Computed values

[PW91] Ta₃HfNbC₅ (space group Cm) (remark: doubtful: it includes the strain energy of another functional's geometry): energy relative to the composition-weighted average of Ta₃Nb₂C₅ and Ta₃Hf₂C₅ in their Cm forms = 2.143 meV atom⁻¹